DFT results

When S solute atom in the Σ7 (321)/[-111] symmetric tilt GB in face-centred cubic Ir (areal solute density 1/0.83 nm⁻²) is calculated with DFT-PBEsol (remark: the same calculation in r2SCAN missed its lab check), the segregation energy from a substitutional site in bulk Ir (negative if bound) (most stable site) is -2.03 eV.